{"formula": "WO2Br2", "sg": "Cc", "xc": "HSE06+D3", "atomic volume [Å3/atom]": 22}